P2Se6Sn2 in P2_1/c, monoclinic, cell and ions relaxed in r2SCAN+rVV10
functional: DD-r2SCANH with spin-orbit coupling
computed E_gap: 1.79 eV
expt.: band gap = 1.73 eV (single crystal)

InSb2S4Cl in C2/m
functional: r2SCAN
cohesive energy: 3.17 eV per atom

wolframite-type MgO4W in P2/c, monoclinic, geometry optimized with r2SCAN
functional: B3LYP
computed direct band gap: 5.24 eV
expt.: band gap = 4.06 eV (wolframite, direct, optical absorption)

spinel-type C4CdK2N4
functional: HSE06
computed direct band gap: 7.79 eV